Simulation summary

crystal & system & theory & remark & q_IAO(As) in the ground state [e] \\
\hline
Al2O3 film on the As-terminated In0.5Ga0.5As(001) substrate & As atom (bonded to 1 H at 1.50 Å, 1 As at 2.48 Å, 1 Ga at 2.57 Å and 1 In at 2.66 Å; 1.4 Å into the In0.5Ga0.5As from the interface) in a stack & HSE06 & one small model of the interface; the alloy is an ordered stand-in & 0.10 \\